Simulation summary

We ran r²SCAN+rVV10 on M'-type LuTaO4 and found that its magnetic moment per atom is 0.00 μB/atom.

We ran r²SCAN+rVV10 on Cs3Zn4Sb5O18 (No. 190) and found that its volume per atom is 17.3 Å³/atom.

When Fe3CoB2 (Cmcm) is calculated with DFT (r2SCAN), the magnetic moment per atom is 1.37 μB/atom.

When RbLiCd3S4 (R3m) is calculated with an optimally tuned hybrid with spin-orbit coupling, the computed bandgap is 3.28 eV.